HSE06 on r2SCAN geometries run on amorphous InGaZnO4, O atom (bonded to 2 In, 1 Ga and 1 Zn; to 1 In, 1 Ga and 2 Zn without the defect; 2.35 Å from the defect) at an O vacancy (charge +2; the missing O was bonded to 1 In and 3 Zn; nearest metals Zn at 2.0 Å, In at 2.2 Å, Zn at 2.4 Å, Zn at 2.7 Å and Zn at 3.3 Å) (remark: such values missed their lab check; a learned potential made the glass; includes a lasting rearrangement of the glass) finished: ¹⁷O QCC (C_Q) = 2.69 MHz